Computed values

According to PBEsol, the band of the O-H stretch of OH bonded to Si (one mode per cell) at the reacting site after the step Zr-O-H* + HfCl4 → Zr-O-HfCl3* + HCl (earlier: ZrCl4 binds at O-H and loses Cl as HCl, then H2O replaces the grafted group's Cl with OH, releasing HCl (three times)) on low-cristobalite SiO<sub>2</sub>(101) (single-silanol coverage: 4.9 nm⁻²) (1.6 nm² cell) (remark: the product may have lower forms) has a mean length of the stretching bonds of 0.975 Å. According to r2SCAN+rVV10, the reaction O-H* + O-Zr(NMe2)3* → (O)2Zr(NMe2)2* + HNMe2 (later ligand exchange; following O-H* + Zr(NMe2)4 → O-Zr(NMe2)3* + HNMe2; the grafted Zr is bonded to two O of the surface) on hydroxylated m-HfO<sub>2</sub>(-111) with 2.3 terminal and 2.3 bridging OH groups per nm² (1.31 nm² cell) has a zero-point correction to the activation barrier of -0.09 eV.